Computed values

When Ca₃Ag₃AsP₂ (space group #174) is calculated with GGA-PBEsol, the volume is 20 Å³/atom.
When TaWN (space group P4/nmm) is calculated with HSE06 (remark: doubtful: it includes the strain energy of another functional's geometry), the energy of formation is -0.8 eV/atom.
When a Baᵢ⁰ center in BaAu₂O₂ (space group #141) (periodic cell with 30 atoms) is calculated with HSE06, the calculated widest gap near the Fermi level is 1.496 eV and the calculated gap between filled and empty levels is 1.496 eV.
When Yb2Si2O7 (space group C2/m) is calculated with r²SCAN, the density of states within about 0.4 eV of the Fermi level is 2.085 states/eV per atom.